Compound & Case & Theory & Remark & Electric quadrupole coupling constant C_Q of the O-17 nucleus [MHz] & Quadrupolar asymmetry parameter η$_{Q}$ \\
\hline
glassy InGaZnO$_{4}$ & O atom (bonded to 1 In, 1 Ga and 2 Zn; 3.53 Å from the defect) at interstitial H (charge +1; as a hydroxyl; nearest metals Ga at 2.5 Å, Zn at 2.6 Å, Zn at 2.7 Å, In at 2.7 Å and Zn at 3.1 Å) & r2SCAN & such values missed their lab check; a learned potential made the glass & 3.34 & 0.25 \\